Simulation summary

Task: estimate the r2SCAN+rVV10 result for the band of the bend of GeH bonded to three Ge (2 modes per cell) at the reacting site after the step SiH4(g) → SiH3* + H* (at the two atoms of one dimer (bare Ge and bare Ge)) on otherwise Cl-covered Ge(001)-2×1 (2.6 nm² cell) (remark: the product may have lower forms).
Answer: harmonic wavenumber (intensity-weighted mean) 547 cm-1 and harmonic wavenumber with D in place of H 390 cm-1

Q: What does RPBE//r2SCAN+rVV10 give for the reaction O(surface) + F2(g) → 2 F(surface) + 1/2 O2(g) on α-quartz SiO2(0001) with 9.7 F per nm², after replacing 2.1 O per nm² by 2 F each (1.44 nm² cell) (remark: not checked against measurements)?
A: The mean reaction energy (from zero up to this coverage) is -3.68 eV.

Q: What does ωB97X-D3(BJ) give for the association complex formed by Mo(CH3)3F3 and Al(CH3)3 in the gas phase before they exchange ligands to yield Mo(CH3)4F2 and Al(CH3)2F (spin singlet)?
A: The Mo-F distance (bond that the reaction breaks) is 2.01 Å, the Mo-F Mayer bond order (bond that the reaction breaks) is 0.45, the Al-C distance (bond that the reaction breaks) is 1.99 Å, the Al-C Mayer bond order (bond that the reaction breaks) is 1.00, the Mo-C distance (bond that the reaction forms) is 3.87 Å and the Mo-C Mayer bond order (bond that the reaction forms) is 0.00.

Task: estimate the r2SCAN with semicore states result for an O atom (bonded to 2 In and 2 Zn at 1.96 to 2.24 Å) in amorphous indium-zinc oxide (1:5 In:Zn) (quenched structure 3, no defects) (remark: such values missed their lab check; a learned potential made the glass).
Answer: quadrupole coupling C_Q of ¹⁷O 2.45 MHz

Task: estimate the ωB97M-V/C-PCM//B3LYP-D4 result for HF2⁻-mediated Nb–O bond scission in the Nb2O5 model cluster NbO(OH)2-ONbO(OH)2 in water (3 additional explicit water molecules, 1 M etchant, pathway in which the metal first binds the incoming group) (remark: this method missed its lab check; includes the metal's uptake of water; the metal may hold too few waters; forms with a further bridge, which can be much lower, were left out).
Answer: Gibbs energy of the reactant complex relative to the separated reactants (25 °C) -48.5 kJ/mol, Gibbs energy of the second transition state relative to the separated reactants (Nb-F forms, 25 °C) -80.4 kJ/mol, Gibbs energy of the second intermediate relative to the separated reactants (with the bond whole and a new group other than water on the metal, 25 °C) -149.1 kJ/mol and Gibbs energy of the product complex relative to the separated reactants (25 °C) -126.5 kJ/mol

Task: estimate the HSE06 on r2SCAN geometries result for an In atom (bonded to 6 O; 3.49 Å from the defect) at an O vacancy with one H 2.0 Å away (charge -1; as H on metal; the missing O was bonded to 1 In, 1 Ga and 1 Zn; the metals nearest to the vacant site are Zn at 1.6 Å, Ga at 1.7 Å, In at 2.3 Å, Zn at 3.4 Å and In at 3.4 Å) in a-InGaZnO (In:Ga:Zn = 5:1:6) (remark: such values missed their lab check, which had only other elements; a learned potential made the glass; it may ionize in a larger cell; metals trap two of the electrons, and in HSE06 such forms are almost never as stable as charge +1).
Answer: quadrupole coupling C_Q of ¹¹⁵In 249 MHz

Q: What does r2SCAN+rVV10 give for one N2 molecule in amorphous LaAlO3 (at one cell's bottleneck, in a ring of 2 Al, 2 La and 4 O atoms, centred 1.54 Å from the nearest atom of the undisturbed glass, closest contact N to O 2.32 Å, at the transition state) (remark: a learned potential made the glass; bonds of the glass change; a lower path may be missing)?
A: The Bader charge of the molecule is -0.20 e, the bond length in the molecule is 1.124 Å, the largest displacement of an atom of the glass is 1.07 Å and the strain energy of the glass is 1.62 eV.

Q: What does ωB97X-D3(BJ) give for the transition state of the gas-phase ligand exchange In(CH3)3 + TiCl4 → In(CH3)2Cl + Ti(CH3)Cl3 (singlet path)?
A: The Ti-C distance (forming bond) is 2.98 Å and the Ti-C Mayer bond order (forming bond) is 0.18.

Q: What does HSE06 on r2SCAN geometries give for an O atom (bonded to 3 Ga; 2.86 Å from the defect) at an O vacancy holding one H (charge +1; as H on metal; the missing O was bonded to 2 In and 1 Ga; nearest metals Ga at 1.7 Å, In at 2.1 Å, In at 2.3 Å, Ga at 3.4 Å and Ga at 3.5 Å) in amorphous In-Ga oxide (In:Ga = 1:2) (remark: such values missed their lab check; a learned potential made the glass)?
A: The quadrupole coupling C_Q of ¹⁷O is 6.22 MHz.

Q: What does HSE06 hybrid DFT give for Ga on Ge's site next to Ga on Ge's site in rutile GeO2 (P42/mnm) (in its lowest form at each charge) (remark: the supercell may bias an open shell's anisotropy; not checked against measurements)?
A: The lowest principal value of the elastic dipole (positive if it expands the crystal) (charge -1, Fermi level at the valence band top) is 5.4 eV, the middle principal value of the elastic dipole (positive if it expands the crystal) (charge -1, Fermi level at the valence band top) is 13.3 eV and the highest principal value of the elastic dipole (positive if it expands the crystal) (charge -1, Fermi level at the valence band top) is 14.5 eV.

Task: estimate the r2SCAN+rVV10 result for Al_5 cluster on the clean RuO2(110) surface (adsorbed without reacting with the surface) (remark: this method missed its lab check; a larger cell may hold a lower, longer shape; rests on an intact structure that is metastable against reacting with the surface; the slab's magnetism may be an artefact; the flat form isn't level).
Answer: energy of the heaped or upright form less the flat-lying form 0.83 eV

Task: estimate the DFT-LDA result for 4-layer GaS in the AbbA-BaaB-AbbA-BaaB stacking order (stacking written from the bottom layer up, anion sites capitalized) (remark: not checked against measurements).
Answer: computed band gap 1.61 eV